PBEsol gives vacancy-ordered double perovskite Rb2SnBr6 a volume of 33 Å³ per atom.
r²SCAN+rVV10 gives a sheet of TlBr (space group Cmcm) (2 layers) an ionization potential of 5.4 eV.
PBEsol gives the Ba2NH(11-20) surface (space group P-3m1) (7.7 Å thick film) an ionization potential of 1.6 eV.
r²SCAN+SOC gives the Li4UO5(110) surface (space group I4/m) (18.9 Å thick film) an ionization potential of 5.3 eV.
HSE06 gives neutral O in an interstitial position in AgHS (space group C2/m) (24-atom simulation cell) a calculated widest gap near the Fermi level of 1.817 eV and a calculated gap between filled and empty levels of 1.817 eV.
PBEsol predicts that the Ba4Sr4Ca5(100) surface (space group I4/m) (14.8 Å thick film) has a surface energy of 0.4 J/m².
r2SCAN predicts that the Ag3Sn(100) surface (space group I4/mmm) (8.4 Å thick film) has a calculated band gap of 0.0 eV. As measured, bulk Ag3Sn (Pmmn) has a band gap of 0 eV (a metal, no gap).
PBEsol predicts that Zn substituting for Co in TaNbCo (space group Fmmm) (1 in every 12 substituted) has a substitution energy of 1.1 eV.
SOGGA predicts that a neutral Mn vacancy defect in NbMnRh6 (space group P4/mmm) (vs. pure elements, 32 atoms/cell) (remark: doubtful: it includes the strain energy of another functional's geometry) has a formation energy of 2.9 eV.
LDA gives the (001) surface of MgAgF4 (space group P21/c) (13.5 Å film) a work function of 7.4 eV.
PET-OMat-S (machine-learned potential) gives a neutral Mn-on-Te antisite defect (7-fold site) in K6MnTe4 (space group P63mc) (vs. pure elements, 44 atoms/cell) a formation energy of 5.4 eV.
PBEsol gives ordered In0.6Al0.4P0.8As0.2 (space group C2) a bulk modulus of 72 GPa.
GAM predicts that Zn substituting for Mg in Ba2MgAu (space group R3m) (1 in 7) has a substitution energy of -0.4 eV.
r2SCAN gives Ge3SiC2 (space group P1) a calculated band gap of 0.0 eV.
HSE06+D3(BJ) predicts that Mo substituting for P in PH4I (space group P4/nmm) (1 in every 8 substituted) has a calculated widest gap near the Fermi level of 2.645 eV, a calculated gap between filled and empty levels of 2.645 eV, a net spin moment of the cell of 1 μB and a largest spin moment on one atom of 0.989 μB.
HSE06 predicts that Sb substituting for Te in Y4GeBi2Te (space group P2/m) (1 in every 4 substituted) has a density of states within about 0.4 eV of the Fermi level of 0.160 states/eV per atom.
optPBE-vdW predicts that V5Pd7 (space group C2/m) has a density of states within about 0.4 eV of the Fermi level of 1.025 states/eV per atom.
r2SCAN gives Cd2HgZn3S6 (space group Pm) a lattice constant a of 6.899 Å, a lattice constant b of 3.968 Å and a lattice constant c of 9.834 Å.
PBEsol predicts that a neutral O vacancy (site 3 of 4) in Cu2As2O7 (space group C2/c) (44-atom cell, from the pure elements) (remark: not the ground state; doubtful) has a formation energy of 1.4 eV.
r2SCAN predicts that Ni9Ag2AuC3 (space group P-3m1) has a net magnetic moment of 0.2 μB per atom.
HSE06 predicts that the LiCaGaF6(11-20) surface (space group P312) (5.1 Å thick film) has a surface energy of 0.6 J/m².
HISS predicts that the KInS(001) surface (space group Cmcm) (12.0 Å thick film) has a calculated band gap of 1.3 eV.
HSE06 gives Ta substituting for Zn in chalcopyrite ZnGeAs2 (1 in every 8 substituted) (remark: doubtful: the k-mesh, or the interpolation on it, may be too coarse) a net spin moment of the cell of 1 μB and a largest spin moment on one atom of 0.586 μB.
r2SCAN gives a neutral Pd vacancy defect (5-fold site) in Pd5Sn7 (space group I4mm) (in the tin-rich limit, using a cell of 36 atoms) a formation energy of 0.4 eV.
HISS predicts that La3Bi7 (space group Cmmm) has a density of states within about 0.2 eV of the Fermi level of 0.434 states/eV per atom.
r2SCAN gives the Y5Bi4Se(100) surface (space group I4/m) (9.7 Å thick film) a calculated band gap of 0.0 eV.
PET-OMat-S (machine-learned potential) gives a neutral Al-on-Cu antisite in LiCuAl2Se4 (space group I-4) (64-atom cell, from the pure elements) a formation energy of 0.9 eV.
r2SCAN predicts that the (11-20) surface of CsPo (space group P63/mmc) (12.4 Å film) has a surface energy of 0.2 J/m².
HSE06 gives Ca2Ag (space group I4/mcm) a density of states within about 0.2 eV of the Fermi level of 0.612 states/eV per atom.
HSE06 gives RbAlBiH (space group P3m1) a volume of 28 Å³ per atom.
r2SCAN gives the V-phase Sc2AlSi2(100) surface (9.8 Å thick film) a surface energy of 1.5 J/m².
HSE06 gives W3P2N (space group R32) (remark: doubtful: it includes the strain energy of another functional's geometry) an energy of mixing from WN and WP in the P-6m2 structure of 255.5 meV/atom.